Crystal & Space group & Method & Result \\
\hline
CaPu(BO3)2 & R-3 & r²SCAN & me* in the ab plane 45 mₑ \\
Rb3SmTm2S6 & C2/m & r²SCAN+rVV10 & effective mass of electrons along the crystallographic b axis 0.49 mₑ; electron effective mass me* along the a direction 0.49 mₑ; me* (⊥ ab) 0.67 mₑ \\